DFT results

At the HSE06-D3(BJ)//r2SCAN+rVV10 level, the reaction O-H* + SiH3(NSi2H6) → O-SiH2(NSi2H6)* + H2 on methylated amorphous SiO₂ as a model for SiOCH, with 2.8 Si–CH₃ nm⁻² and 1.4 OH nm⁻² (1.45 nm² of surface per supercell) (remark: not checked against measurements; one patch of a glass that a learned potential made; the slab may have a lower form) shows a reaction energy before product desorption, relative to the separated reactants of -1.57 eV, an overall energy change of reaction from isolated reactants to isolated products of -1.50 eV and a gaseous product desorption energy of 0.07 eV. At the r2SCAN level, one Cl atom replacing one O atom in a-InGaZnO₄ (original O-site coordination: 1 Zn + 2 In at 1.96, 2.03 and 2.08 Å, respectively) (remark: a learned potential made the glass; not checked against measurements; one site in one model; the ion has left its site, so it's more like an interstitial near a neutral vacancy) shows a (+1/-1) transition level below the conduction band of -0.29 eV. According to r2SCAN on r2SCAN+rVV10 geometries, a surface Mo atom (bonded to 10 Mo, and to Br and Hf of the adsorbate; level with the adsorbate-free surface's top heavy atom; one of 4 alike) beside intact adsorbed HfBr4 on bare Mo(110) (coverage 0.89 per nm²) (remark: partly dissociated, with a bond stretched by over 18%) has a Bader atomic charge q(Mo) in the electronic ground state of -0.02 e, a net Bader charge of the core-ionized molybdenum atom, core-hole charge included of -0.47 e and a spread of the Mo 3d5/2 initial-state shifts across like atoms (highest minus lowest) of 0.31 eV. At the r2SCAN level, interstitial Zr in diamond cubic Si (Fd-3m) (in the lowest form on its migration path) (remark: this method missed its lab check) shows a diagonal component of the isotropic elastic dipole tensor, P11 = P22 = P33 (charge state +1, EF at VBM, positive for lattice expansion) of 9.8 eV. At the ωB97M-V/SMD//B3LYP-D4 level, the SiH₂F–H molecule in an aqueous medium (starting structure, before any attack on the bond at the dash) shows a WBI of the Si–H bond to the leaving group of 0.92, a net atomic charge of the silicon centre from intrinsic atomic orbitals of 1.12 e, a leaving H atom charge (IAO) of -0.17 e, a highest occupied molecular orbital (HOMO) energy of -11.943 eV and a LUMO eigenvalue (state may have diffuse character) of 1.063 eV. According to rev-vdW-DF2, SiH₃ adsorbed on Cu(111) (slab area 0.9 × 10⁻¹⁴ cm² per cell) has a WF at 7.8 per nm² of 4.80 eV and a Δq_Bader per adsorbate (mean, negative for electron gain) at 7.8 nm⁻² of 0.02 e. According to RPBE, rhombohedral Al₂O₃ (R-3c) (corundum-type, [0001] tensile loading, remaining stresses kept at zero) (remark: the same calculation in r2SCAN missed its lab check; in r2SCAN an instability sets in before the peak) has an ideal tensile strength (first maximum of the true stress) of 53.2 GPa. According to r2SCAN, Ca on Zn's site at the I2 stacking fault on (0001) in ZnO (P63mc) (charge 0) has a Bader charge of Ca at the site nearest the fault plane of 1.53 e, a nearest-neighbor distance of Ca on the site nearest the fault plane of 2.186 angstrom, a Q_Bader(Ca), far from the fault of 1.54 e, a shortest bond length of Ca in the bulk-like region away from the fault of 2.184 angstrom and a relaxation volume far from the fault of 8.7 Å³.